HSE06@PBE predicts that SiCO4 in P2 (-2.4% biaxial strain in the (010) plane) has a calculated VBM–CBM gap of 8.82 eV.